tetragonal Al₂Ir₂CrTi₂Mg (space group P4̄m2) / PBEsol+DMFT / largest paramagnetic-state d-shell local moment at long times: 1.575 μB / largest instantaneous d-electron local moment: 2.390 μB
monoclinic CuLa₄O₇ (space group C2/m) / r2SCAN+SOC / density of states within about 0.4 eV of the Fermi energy: 0.062 states/eV per atom
cubic TiMg₆O₈ (space group Fm3̄m), neutral titanium interstitial (Tiᵢ), 30-atom supercell, elemental reference states / DFT (PBEsol) / formation enthalpy: 0.75 eV
KBiSeTe (space group R3m), (11-20) surface, 10.9 Å film / DFT (r2SCAN) / theoretical E_g: 1.37 eV
AgAl3 (space group P4/nmm), (110) surface, 8.1 Å film / hybrid DFT (HSE06) / theoretical E_g: 0.00 eV
tetragonal ordered PdPtSi₀.₂₅Ge₀.₇₅ (space group I4mm) / hybrid DFT (HSE06) / theoretical E_g: 0.00 eV
monoclinic PtPd₂NiY₄As₄ (space group Pm) / DFT (r2SCAN) / density of states within about 0.4 eV of the Fermi energy: 0.325 states/eV per atom / enthalpy of mixing ΔH_mix from the Pmc21 end members Y₂NiPdAs₂ and Y₂PdPtAs₂: 5.884 meV per atom
orthorhombic ordered Ba₀.₅Sr₀.₅FeRhP₂ (space group C222) / WC (remark: doubtful: it includes the strain energy of another functional's geometry) / formation enthalpy: -0.93 eV per atom
Si2CGe (space group C2), (100) surface, 12.0 Å film / DFT (r2SCAN) / theoretical minimum vertical band gap: 0.681 eV
trigonal GeGaSbSe (space group P3m1), 2D sheet, 1 ML / MS1 / CBM effective mass: 0.17 mₑ
monoclinic ordered GeSb₂S₀.₅Te₃.₅ (space group Cm), neutral hydrogen in an interstitial position (Hᵢ), 42-atom simulation cell / rVV10 / theoretical E_gap (HOMO-LUMO): 0.000 eV
trigonal HgO (space group P3₂21), cobalt incorporated on the mercury sublattice (Co_Hg), substitution level 1/12 / MS-B86bl (remark: doubtful: it includes the strain energy of another functional's geometry) / substitutional energy: -0.74 eV
M-type TaGdO₄ (space group C2/c), lanthanum incorporated on the tantalum sublattice (La_Ta), substitution level 1/4 / DFT (r2SCAN) / substitutional energy: 4.34 eV
monoclinic Sc₆Sb₂As₃Te (space group C2/m), neutral scandium vacancy (V_Sc) (next to 3 As and 3 Sb), 36-atom simulation cell / DFT (r2SCAN) / average displacement of first-nearest-neighbor atoms away from the defect site: -0.003 angstrom / maximum atomic displacement in the host lattice: 0.088 angstrom
LaRh2CoGa4 (space group R-3m) / DFT (PBEsol) / C33: 157.8 GPa / C44: 65.12 GPa / Poisson's ratio from the Hill-averaged bulk and shear moduli: 0.298 / speed of sound (longitudinal, polycrystalline): 4.833 km/s / transverse sound velocity v_t of the polycrystalline aggregate: 2.592 km/s / elastic Debye temperature θ_D: 338.9 K
rock-salt BaO (space group Fm-3m), Hf substituting for Ba, 1 in 16 / AM05 / theoretical widest band gap in the vicinity of the Fermi level: 1.825 eV / theoretical E_gap (HOMO-LUMO): 0.000 eV; vs measured: undoped BaO (Fm-3m): band gap 3.8 eV